## a free-standing (111) film of 5 cation layers cut from monoclinic (P21/c) ZrO2, at -3% biaxial strain, bare
one-shot HSE06 on r²SCAN+rVV10 orbitals and geometries results
remark: this method missed its lab check; the k-mesh can miss a band edge
ionisation potential from the bulk valence band maximum averaged over the two faces: 8.29 eV

## freestanding (101)-oriented tetragonal HfO2 (P42/nmc) thin film with a thickness of 5 cation layers, orientation given for a 3.6 × 3.6 × 5.2 Å bulk cell, top and bottom each with 1 × (O exchanged for 2 Cl) per 45 Å²
r²SCAN+rVV10 results
remark: the same calculation in HSE06 missed its lab check; the k-mesh can miss a band edge
ionisation potential from the bulk valence band maximum averaged over the two faces: 8.69 eV

## slab model of the orthorhombic Pca21 Hf0.5Zr0.5O2 (011) surface (free-standing, 8 cation layers), c is the polar axis, cation planes alternate between Hf and Zr, per 1×2 cell of 75 Å²: 3 × F⁻ addition on the positive surface, 3 × O-to-F exchange on the negative surface
one-shot HSE06 on r²SCAN+rVV10 orbitals and geometries results
remark: not checked against measurements; the k-mesh can miss a band edge
ionization potential (IP) on the positive-polarization side: 7.60 eV
E_vac − E_VBM at the negative polar surface: 7.61 eV
electron affinity E_vac − EC on the side with positive bound polarization charge: 2.42 eV
P− surface electron affinity: 2.43 eV
theoretical bandgap (counting any surface states): 5.2 eV